Calculated properties

butanal adsorbed on bare Mo(110) (non-dissociative adsorption, θ = 0.89 nm⁻²) was studied in r2SCAN+rVV10, where its shortest C(adsorbate)-Mo(surface) bond length equals 2.25 Å, its shortest O(adsorbate)-Mo(surface) bond length equals 2.08 Å, its shortest H(adsorbate)-Mo(surface) bond length equals 2.04 Å, its largest C-O bond length change, adsorbed minus free molecule equals 0.221 Å, its largest C-H bond length change, adsorbed minus free molecule equals 0.058 Å and its largest change in C-C bond length on adsorption equals 0.011 Å.